Computed values

[DFT (r2SCAN)] GaInSc4Y6N12 (C2/m) (remark: doubtful: the cell and its end members may not have kept one structure): energy of mixing from Y3Sc2InN6 and Y3Sc2GaN6 in the P2/m structure = 0.777 meV/atom